Simulation summary

1. Pt3SeS3Te2 [No. 156], neutral Li interstitial defect (Li_i), 36-site supercell, all Δμ = 0 relative to the elemental phases: r2SCAN (remark: doubtful: it includes the strain energy of another functional's geometry) formation energy -0.8 eV
2. UB2O6 [C2/c], sheet, 2 layers: PBEsol+U+D4 cleavage energy 0.3 J/m²
3. Mn2ZnGa [No. 225]: LDA density of states within about 0.2 eV of the Fermi level 1.058 states/eV per atom, mean Fermi velocity 2.390 10⁵ m/s, spin polarisation near the Fermi level -29.27 %, largest spin moment on one atom 2.575 μB
4. CaGeSeO6 [P312], (11-20) surface, 4.9 Å film: HSE06 ionization potential 7.6 eV